amorphous Ga-Zn oxide (Ga:Zn = 1:2), Zn atom (bonded to 4 O; 3.59 Å from the defect) at an O vacancy holding one H (charge -1; as H on metal; the missing O was bonded to 1 Ga and 2 Zn; nearest metals Zn at 1.5 Å, Ga at 1.6 Å, Zn at 1.9 Å, Ga at 3.2 Å and Zn at 3.2 Å) by LAK on r2SCAN geometries (remark: such values missed their lab check; a learned potential made the glass; metals trap two of the electrons, and in HSE06 such forms are almost never as stable as charge +1) -> QCC C_Q for Zn-67 24.0 MHz
amorphous indium gallium zinc oxide with an atomic ratio of In:Ga:Zn = 3:2:1, Zn atom (bonded to 5 O; 2.28 Å from the defect) at an O vacancy (charge +2; the missing O was bonded to 1 In, 1 Ga and 2 Zn; nearest metals Ga at 2.3 Å, Zn at 2.3 Å, Zn at 2.5 Å, In at 2.6 Å and Zn at 3.1 Å) by LAK on r2SCAN geometries (remark: such values missed their lab check; a learned potential made the glass) -> QCC C_Q for Zn-67 21.6 MHz
amorphous indium zinc oxide with an atomic In:Zn ratio of 1:2, Zn atom (bonded to 4 O; 3.65 Å from the defect) at interstitial H (charge -1; as a hydroxyl; nearest metals Zn at 2.5 Å, Zn at 2.5 Å, In at 2.7 Å, In at 2.9 Å and Zn at 3.0 Å) by HSE06 on r2SCAN geometries (remark: such values missed their lab check; a learned potential made the glass; it may ionize in a larger cell; metals trap two of the electrons, and in HSE06 such forms are almost never as stable as charge +1; includes a lasting rearrangement of the glass) -> QCC C_Q for Zn-67 11.0 MHz
amorphous In-Ga-Zn oxide (In:Ga:Zn = 1:2:1), Zn atom (bonded to 4 O at 1.90 to 2.04 Å), defect-free, quenched sample 6 by HSE06 on r2SCAN geometries (remark: such values missed their lab check; a learned potential made the glass) -> QCC C_Q for Zn-67 25.0 MHz
amorphous In-Zn oxide (In:Zn = 1:5), Zn atom (bonded to 4 O at 1.93 to 2.00 Å), defect-free, quenched sample 4 by HSE06 on r2SCAN geometries (remark: such values missed their lab check; a learned potential made the glass; the sign means little, as η is near 1) -> QCC C_Q for Zn-67 -17.3 MHz
amorphous indium gallium zinc oxide with an atomic ratio of In:Ga:Zn = 5:1:3, Zn atom (bonded to 4 O at 1.93 to 2.03 Å), defect-free, melt-quenched sample 6 by DFT (r2SCAN) (remark: such values missed their lab check; a learned potential made the glass) -> QCC C_Q for Zn-67 -13.5 MHz, η (EFG) 0.64
amorphous In-Ga-Zn oxide (In:Ga:Zn = 2:1:2), Zn atom (bonded to 4 O at 1.93 to 2.18 Å), defect-free, quenched sample 5 by HSE06 on r2SCAN geometries (remark: such values missed their lab check; a learned potential made the glass) -> QCC C_Q for Zn-67 -19.6 MHz
amorphous indium gallium zinc oxide with an atomic ratio of In:Ga:Zn = 1:3:6, Zn atom (bonded to 4 O; 2.59 Å from the defect) at interstitial H (charge +1; as a hydroxyl; nearest metals Ga at 2.4 Å, Ga at 2.5 Å, Zn at 2.6 Å, Zn at 2.7 Å and Ga at 2.9 Å) by DFT (r2SCAN) (remark: such values missed their lab check; a learned potential made the glass) -> QCC C_Q for Zn-67 -15.4 MHz, η (EFG) 0.19
amorphous gallium zinc oxide with an atomic Ga:Zn ratio of 1:5, Zn atom (bonded to 4 O; 3.52 Å from the defect) at an O vacancy holding one H (charge +1; as H on metal; the missing O was bonded to 1 Ga and 2 Zn; nearest metals Zn at 1.7 Å, Zn at 1.8 Å, Ga at 2.9 Å, Zn at 3.0 Å and Zn at 3.5 Å) by DFT (r2SCAN) (remark: such values missed their lab check; a learned potential made the glass; the sign means little, as η is near 1) -> QCC C_Q for Zn-67 -17.0 MHz, η (EFG) 0.93
amorphous gallium zinc oxide with an atomic Ga:Zn ratio of 5:1, Zn atom (bonded to 4 O; 3.28 Å from the defect) at an O vacancy holding one H (charge +1; as H on metal; the missing O was bonded to 3 Ga; nearest metals Ga at 1.6 Å, Ga at 2.0 Å, Ga at 3.0 Å, Ga at 3.1 Å and Zn at 3.3 Å) by DFT (r2SCAN) (remark: such values missed their lab check; a learned potential made the glass; includes a lasting rearrangement of the glass; the sign means little, as η is near 1) -> QCC C_Q for Zn-67 33.6 MHz, η (EFG) 0.97
amorphous indium gallium zinc oxide with an atomic ratio of In:Ga:Zn = 2:1:3, Zn atom (bonded to 4 O at 1.95 to 2.04 Å), defect-free, melt-quenched sample 4 by HSE06 on r2SCAN geometries (remark: such values missed their lab check; a learned potential made the glass) -> QCC C_Q for Zn-67 -13.6 MHz
amorphous indium zinc oxide with an atomic In:Zn ratio of 1:3, Zn atom (bonded to 4 O at 1.89 to 2.07 Å), defect-free, melt-quenched sample 5 by DFT (r2SCAN) (remark: such values missed their lab check; a learned potential made the glass; the sign means little, as η is near 1) -> QCC C_Q for Zn-67 19.4 MHz, η (EFG) 0.90
amorphous Ga-Zn oxide (Ga:Zn = 2:1), Zn atom (bonded to 3 O; to 4 O without the defect; 2.57 Å from the defect) at an O vacancy with one H 2.8 Å away (charge -1; as H on metal; the missing O was bonded to 2 Ga and 1 Zn; the metals nearest to the vacant site are Ga at 1.5 Å, Ga at 1.5 Å, Zn at 2.6 Å, Ga at 3.5 Å and Zn at 3.5 Å) by DFT (r2SCAN) (remark: such values missed their lab check; a learned potential made the glass; metals trap two of the electrons) -> QCC C_Q for Zn-67 51.3 MHz, η (EFG) 0.13
amorphous indium gallium zinc oxide with an atomic ratio of In:Ga:Zn = 5:1:6, Zn atom (bonded to 4 O; 3.83 Å from the defect) at interstitial H (charge +1; as a hydroxyl; nearest metals Zn at 2.4 Å, Ga at 2.6 Å, Zn at 2.6 Å, Zn at 2.7 Å and In at 2.8 Å) by LAK on r2SCAN geometries (remark: such values missed their lab check; a learned potential made the glass) -> QCC C_Q for Zn-67 10.0 MHz
amorphous indium gallium zinc oxide with an atomic ratio of In:Ga:Zn = 1:3:2, Zn atom (bonded to 4 O; 3.92 Å from the defect) at interstitial H (charge -1; as H on metal; nearest metals In at 1.9 Å, Ga at 1.9 Å, Zn at 2.0 Å, Ga at 3.1 Å and Ga at 3.3 Å) by LAK on r2SCAN geometries (remark: such values missed their lab check; a learned potential made the glass; usually not the lowest form at this charge) -> QCC C_Q for Zn-67 25.9 MHz
amorphous gallium zinc oxide with an atomic Ga:Zn ratio of 1:1, Zn atom (bonded to 4 O; 3.80 Å from the defect) at an O vacancy holding one H (charge -1; as H on metal; the missing O was bonded to 1 Ga and 2 Zn; nearest metals Zn at 1.5 Å, Zn at 2.1 Å, Ga at 2.7 Å, Ga at 2.9 Å and Ga at 3.4 Å) by DFT (r2SCAN) (remark: such values missed their lab check; a learned potential made the glass; metals trap two of the electrons) -> QCC C_Q for Zn-67 -18.1 MHz, η (EFG) 0.77
amorphous indium gallium zinc oxide with an atomic ratio of In:Ga:Zn = 1:1:2, Zn atom (bonded to 4 O; 3.48 Å from the defect) at an O vacancy holding one H (charge -1; as H on metal; the missing O was bonded to 2 In and 2 Zn; nearest metals Zn at 1.9 Å, In at 2.1 Å, Zn at 2.7 Å, In at 3.0 Å and Ga at 3.2 Å) by LAK on r2SCAN geometries (remark: such values missed their lab check; a learned potential made the glass; metals trap two of the electrons, and in HSE06 such forms are almost never as stable as charge +1) -> QCC C_Q for Zn-67 -24.1 MHz
amorphous indium zinc oxide with an atomic In:Zn ratio of 2:1, Zn atom (bonded to 4 O; to 5 O without the defect; 2.23 Å from the defect) at an O vacancy with one H 4.4 Å away (charge -1; as H on metal; the missing O was bonded to 2 In and 2 Zn; the metals nearest to the vacant site are In at 1.8 Å, In at 2.0 Å, Zn at 2.2 Å, Zn at 3.2 Å and In at 3.5 Å) by LAK on r2SCAN geometries (remark: such values missed their lab check; a learned potential made the glass; the structure isn't a minimum in HSE06; it may ionize in a larger cell; metals trap two of the electrons, and in HSE06 such forms are almost never as stable as charge +1) -> QCC C_Q for Zn-67 48.5 MHz
amorphous indium gallium zinc oxide with an atomic ratio of In:Ga:Zn = 4:2:3, Zn atom (neighbours O at 1.91, 1.97 and 2.14 Å; H at 1.64 Å; nearest metal In at 3.03 Å; 1.64 Å from the defect) at an O vacancy holding one H (charge -1; as H on metal; the missing O was bonded to 1 In, 1 Ga and 2 Zn; nearest metals Zn at 1.6 Å, Ga at 1.7 Å, Zn at 2.0 Å, In at 2.6 Å and Zn at 3.2 Å) by DFT (r2SCAN) (remark: such values missed their lab check; a learned potential made the glass; it may ionize in a larger cell; metals trap two of the electrons, and in HSE06 such forms are almost never as stable as charge +1) -> QCC C_Q for Zn-67 23.6 MHz, η (EFG) 0.76
a-InGaZnO4, Zn atom (bonded to 4 O; 3.03 Å from the defect) at an O vacancy holding one H (charge -1; as H on metal; the missing O was bonded to 3 In and 1 Zn; nearest metals In at 2.1 Å, In at 2.1 Å, In at 2.4 Å, Zn at 2.4 Å and Zn at 3.0 Å) by LAK on r2SCAN geometries (remark: such values missed their lab check; a learned potential made the glass; it may ionize in a larger cell; metals trap two of the electrons, and in HSE06 such forms are almost never as stable as charge +1) -> QCC C_Q for Zn-67 -15.7 MHz
amorphous In-Ga-Zn oxide (In:Ga:Zn = 1:4:1), Zn atom (bonded to 3 O and 1 H; to 5 O without the defect; 1.71 Å from the defect) at an O vacancy holding two H (charge +2; as one H on metal and a hydroxyl; the missing O was bonded to 1 In, 1 Ga and 2 Zn; nearest metals Zn at 1.9 Å, Zn at 2.0 Å, Ga at 2.2 Å, In at 2.4 Å and Ga at 3.5 Å) by HSE06 on r2SCAN geometries (remark: such values missed their lab check; a learned potential made the glass; the structure isn't a minimum in HSE06) -> QCC C_Q for Zn-67 -25.2 MHz
amorphous indium gallium zinc oxide with an atomic ratio of In:Ga:Zn = 2:1:1, Zn atom (bonded to 4 O at 1.94 to 2.01 Å), defect-free, melt-quenched sample 8 by DFT (r2SCAN) (remark: such values missed their lab check; a learned potential made the glass) -> QCC C_Q for Zn-67 -10.6 MHz, η (EFG) 0.83